First-principles data

r²SCAN+rVV10 predicts that Cm2TeS2 (P-3m1) has a total magnetization of 0.00 μB per formula unit.
DFT (r2SCAN) predicts that CmP5 (P21/m) has a total magnetization of 0.00 μB per formula unit.
DFT (r2SCAN) gives RbLiCmO₃ (Cmcm, orthorhombic) a total magnetization of 6 μB per formula unit, a saturation magnetization of 0.73 T and a spin polarization P at the Fermi energy of 100 %.
DFT (r2SCAN) gives CmPtP (P6̄m2, hexagonal) a total magnetization of 7.17 μB per formula unit, a saturation magnetization of 1.40 T and a spin polarization P at the Fermi energy of 39 %.
r²SCAN+U gives SrMn₄Cm₃O₁₂ (Pm, monoclinic) a total magnetization of 6 μB per formula unit, a saturation magnetization of 0.30 T and a spin polarization P at the Fermi energy of -100 %.
DFT (r2SCAN) gives AgCmS₂ (P2₁/c, monoclinic) a total magnetization of 0.00 μB per formula unit.
DFT (r2SCAN) gives Cm₆ZrO₁₂ (R3̄, rhombohedral) a total magnetization of 40 μB per formula unit, a saturation magnetization of 1.67 T and a spin polarization P at the Fermi energy of 100 %.
DFT (r2SCAN) predicts that Cm3Si6N11 (P4bm) has a total magnetization of 7 μB per formula unit and a saturation magnetization of 0.33 T.
r²SCAN+U predicts that CeCmCl₅ (P2₁/m, monoclinic) has a total magnetization of 0.00 μB per formula unit.
DFT (r2SCAN) gives LiCm₂IrO₆ (P2₁/c, monoclinic) a total magnetization of 12 μB per formula unit, a saturation magnetization of 1.18 T and a spin polarization P at the Fermi energy of 100 %.
DFT (r2SCAN) gives Bi3CmRu4O14 (R-3m) a total magnetization of 6.63 μB per formula unit, a saturation magnetization of 0.28 T and a spin polarization P at the Fermi energy of 24 %.
r²SCAN+rVV10 gives Cm₆IrCl₁₁ (C2/m, monoclinic) a total magnetization of 0.00 μB per formula unit.
r²SCAN+rVV10 predicts that LaCm3O4Br4 (Amm2) has a total magnetization of 0.00 μB per formula unit.
DFT (r2SCAN) predicts that PdCm₄O₇ (P1̄, triclinic) has a total magnetization of 0.00 μB per formula unit.
r²SCAN+U gives BaCuCmO₂(BO₃) (P4bm, tetragonal) a total magnetization of 0.00 μB per formula unit.
DFT (r2SCAN) gives CrCm₂N₄ (Pnma, orthorhombic) a total magnetization of 0.00 μB per formula unit.
DFT (r2SCAN) predicts that CuCmO₂ (R3̄m, rhombohedral) has a total magnetization of 0.00 μB per formula unit.
r²SCAN+rVV10 predicts that InCmSe2 (R-3m) has a total magnetization of 0.00 μB per formula unit.
DFT (r2SCAN) gives Na5CmO4 (Immm) a total magnetization of 0.00 μB per formula unit.
DFT (r2SCAN) predicts that UCm₂N₄ (Pbam, orthorhombic) has a total magnetization of 0.00 μB per formula unit.
r²SCAN+rVV10 gives Cm2Sb (I4/mmm) a total magnetization of 15.71 μB per formula unit, a saturation magnetization of 2.09 T and a spin polarization P at the Fermi energy of 18 %.
r²SCAN+rVV10 predicts that CsMnCmSe3 (Cmcm) has a total magnetization of 0.00 μB per formula unit.
DFT (r2SCAN) predicts that K3CmF8 (I4/mmm) has a total magnetization of 5 μB per formula unit and a saturation magnetization of 0.29 T.
DFT (r2SCAN) predicts that Ra2BiCmO6 (C2/m) has a total magnetization of 0.00 μB per formula unit.
r²SCAN+rVV10 predicts that LaCmPo₆ (Amm2, orthorhombic) has a total magnetization of 0.00 μB per formula unit.